Calculated properties

transition-state theory on ωB97M-V//r²SCAN+rVV10 predicts that trimethylaluminium adsorbed on a-Al₂O₃ with a surface OH coverage of 7.2 per nm² (slab cell with a surface area of 1.11 nm²) (remark: not checked against measurements; includes a surface proton's move; one patch of a glass that a learned potential made; the slab has a lower form) has a Arrhenius activation energy of molecular desorption (250 °C) of 1.75 eV, a log10 of the rate constant of molecular desorption in s⁻¹ (150 °C) of -2.2, a log10 of the rate constant of molecular desorption in s⁻¹ (250 °C) of 1.8, a log10 of the rate constant of molecular desorption in s⁻¹ (350 °C) of 4.5 and a log10 of the rate constant of molecular desorption in s⁻¹ (450 °C) of 6.4.
B2GP-PLYP-D3(BJ)//ωB97X-D3(BJ) predicts that the gas-phase dissociative electron attachment e⁻ + CrO2Me2 → Cr(O)Me2 + O⁻ (remark: not checked against measurements; the double hybrid and the other functionals disagree; spin-contaminated) has a thermochemical threshold energy at 0 K of 4.98 eV.
r²SCAN+rVV10 gives the reaction SiHCl3(g) → SiHCl2* + Cl* (dissociative adsorption; SiHCl2 goes to the Ge atom and Cl to the Si atom) at two neighbouring rebonded atoms at a step's foot (bare Si and bare Ge) on Si(001)-(2×1):H surface with SB steps of the rebonded type, bare only at the reaction site (lateral cell area of 4.73 nm²) a length of the new Si-Ge bond in the product of 2.38 Å and a length of the new Cl-Si bond in the product of 2.08 Å.
transition-state theory on rev-vdW-DF2//r²SCAN+rVV10 predicts that isopropoxodimethylaluminium adsorbed on a full inhibitor layer of aniline (bound by aniline → C6H6N* + ½ H2; 1.9 per nm²), less one molecule per cell, on bare Ru(0001) slab (slab cell with a surface area of 1.57 nm²) (remark: not checked against measurements; with estimated vibrations) has a Arrhenius activation energy of molecular desorption (250 °C) of 2.04 eV, a log10 of the rate constant of molecular desorption in s⁻¹ (150 °C) of -4.6, a log10 of the rate constant of molecular desorption in s⁻¹ (250 °C) of 0.0 and a log10 of the rate constant of molecular desorption in s⁻¹ (350 °C) of 3.2.
PBEsol (partly with r²SCAN force constants) + T-matrix and Boltzmann transport gives an Oᵢ center in beta-trisilicon tetranitride (charge state -2, free-carrier scattering neglected, defect concentration 1 × 10²⁰ cm⁻³, directionally averaged) (remark: the same calculation in r2SCAN missed its lab check on dopants that give free carriers; the defect's scattering is probably a little low; this method makes the pure crystal's conductivity far too high; a defect's relative effect may be much too large) a reduction of the lattice thermal conductivity at 300 K of 44 %.
rev-vdW-DF2 gives the reaction CpH* → (Cp)* + H* on Rh(211) a C-H distance in the transition state (breaking bond) of 1.54 Å, a magnitude of the transition state's imaginary frequency (rigid slab) of 817 cm-1, a net Bader charge on the adsorbate in the transition state of -0.09 e and a zero-point correction to the forward barrier of -0.15 eV.
rev-vdW-DF2 predicts that an adlayer of CO on Co/Si-terminated CoSi(100) (1.17 nm² cell) (remark: at best metastable in rev-vdW-DF2; a forced packing, past saturation) has a work function (14.5 per nm²) of 5.98 eV and a mean Bader charge per adsorbate (14.5 per nm²) of -0.36 e.
ωB97M-V//ωB97X-D3(BJ) predicts that dissociative electron ionisation of an isolated VOF molecule giving neutral VF, O⁺ and 2 outgoing electrons (remark: not checked against measurements) has a thermochemical threshold energy at 0 K of 20.07 eV.
r²SCAN+rVV10 predicts that rutile-type TiO₂ with 1 Ga and 1 Sb substituted on the Ti sublattice per 8-formula-unit cell (zero-stress geometry, most favorable configuration found, SG Imm2, directions from the ideal rutile cell, a ≤ b) (remark: not checked against measurements; undoped rutile TiO2 comes out much too soft; includes local shifts around the defects) has a mean polar displacement of Ti along a of 0.000 Å, a mean polar displacement of Ti along b of 0.000 Å and a mean polar displacement of Ti along c of 0.044 Å.
rev-vdW-DF2//r²SCAN+rVV10 gives the ligand transfer F* + Al(CH3)3 → CH3* + AlF(CH3)2, which hands CH3 to a top Al atom (originally bonded to 5 F) on α-phase AlF₃(11-20) (A = 1.39 nm² per surface cell) (remark: not checked against measurements) an adsorption energy before reaction (negative if bound) of -1.71 eV, a reaction energy (from the separated reactants to the separated products) of -0.35 eV, a reaction energy (from the separated reactants to the adsorbed products, before desorption) of -1.91 eV and a desorption energy of the gaseous product of 1.56 eV.
RPBE//rev-vdW-DF2 gives the reaction TaF₅* + SiH₃* → TaF₄* + SiH₃F* on the Si-terminated TaSi₂(10-12) surface (remark: the saddle is only one stage's, and another may be higher; DFT didn't follow the whole path) an activation barrier from the separately adsorbed reactants of 0.82 eV.
DD-r²SCAN gives the (V_O–B_Si) defect complex in quartz (silicon(IV) oxide) (P3₂21) (lowest-energy structure taken separately for each charge) (remark: not checked against measurements) a lowest principal value of the elastic dipole (positive if it expands the crystal) (charge +1, Fermi level at the valence band top) of -7.4 eV, a middle principal value of the elastic dipole (positive if it expands the crystal) (charge +1, Fermi level at the valence band top) of -3.1 eV and a highest principal value of the elastic dipole (positive if it expands the crystal) (charge +1, Fermi level at the valence band top) of 3.8 eV.